Calculated properties

When a Zn atom (bonded to 3 O at 1.83 to 1.93 Å) in low-density non-crystalline InGaZnO4 (mass density 5.24 g/cm³) (undefected host, quenched structure no. 6) is calculated with LAK on r²SCAN geometries (remark: such values missed their lab check; a learned potential made the glass), the quadrupole coupling C_Q of ⁶⁷Zn is 54.0 MHz.
We ran RPBE//rev-vdW-DF2 on adsorbed RuOF2 on Ru(0001) (remark: the same calculation in rev-vdW-DF2 missed its lab check; some starts fell apart, so it may be short-lived) and found that its adsorption energy (negative if bound) is -2.91 eV and its formation energy (against Ru(s), HF(g), H2O(g) and H2(g)) is 0.99 eV.
When one H2 molecule in amorphous SiO2 of ordinary density, built by bond switching (at one cell's lowest site, centred 3.06 Å from the nearest atom of the undisturbed glass, closest contact H to O 2.77 Å, at rest) is calculated with r²SCAN+rVV10 (remark: the glass is a bond-switching model), the Bader charge of the molecule is 0.00 e, the bond length in the molecule is 0.746 Å, the largest displacement of an atom of the glass is 0.03 Å and the strain energy of the glass is 0.00 eV.
When hydroxylated monoclinic HfO2(001) with a bridging OH coverage of 7.6 per nm², in which 3.8 OH per nm² have been replaced by Br (1.05 nm² surface cell) is calculated with r²SCAN+rVV10, the mean Bader charge before the modification (surface Hf bonded to 1 Br of the added atoms) is 2.70 e, the mean Bader charge after the modification (surface Hf bonded to 1 Br of the added atoms) is 2.64 e, the mean length of the intact back bonds to O before the modification (surface Hf bonded to 1 Br of the added atoms) is 2.129 Å and the mean length of the intact back bonds to O after the modification (surface Hf bonded to 1 Br of the added atoms) is 2.093 Å.
When the loss of one F atom from adsorbed SiF3 to the Rh(211) surface, leaving SiF2* and F* is calculated with optB88-vdW//rev-vdW-DF2 (remark: the same calculation in rev-vdW-DF2 missed its lab check), the activation barrier from the adsorbed reactant is 0.84 eV.
We ran PBEsol + Landauer transport on the Σ3 (77-2)/(1 1 10)[1-10] asymmetric tilt grain boundary in bcc Mo (remark: the same calculation in r2SCAN missed its lab check) and found that its specific resistance is 0.892 fΩ m², its mean electron reflection probability (incident from the (77-2) grain) is 51.6 %, its mean electron reflection probability (incident from the (1 1 10) grain) is 53.7 % and its Landauer conductance per area is 0.5900 ×10¹⁵ S/m².
We ran rev-vdW-DF2 on the band of the O-H stretch of OH bonded to two Al (the higher in wavenumber of 2 such; 3 modes per cell) at the reacting site before the step O-H* + SiMe2(NMe2)2 → O-SiMe2(NMe2)* + HNMe2 on hydroxylated (0001) surface of α-Al2O3 at a bridging OH coverage of 15.3 nm⁻² (cell area 1.4 nm²) (remark: not checked against measurements) and found that its infrared intensity (per cell, field normal to the surface) is 30 km/mol.
When the neutral Al vacancy in rhodium aluminide (Pm-3m) (μ_Al taken from the elemental phase) is calculated with DFT-r2SCAN (remark: not checked against measurements), the formation energy is 2.05 eV.
We ran r²SCAN+rVV10//rev-vdW-DF2 on Ti(C2H4)Cl3* decomposition to TiCl3* + C2H4* on an Al-terminated γ-TiAl(110) slab (remark: the same calculation in rev-vdW-DF2 missed its lab check; the slab's lower magnetic state isn't used) and found that its activation barrier from the adsorbed reactant is 0.72 eV.